Compound; Space group; Functional; Formation energy [eV/atom]
SrRh₂B₂; No. 70; DFT (PBE); -0.56